Computed values

TiWSe₂Te₂ (P6̄m2) / LDA / calculated band-gap energy: 0.0 eV
PNbO₄ (Cmmm) / WC / calculated band-gap energy: 0.0 eV